Calculated properties

MS2 predicts that Al2AsP (space group P-4m2) has an energy of mixing from AlAs and AlP in the F-43m structure of 8.021 meV/atom.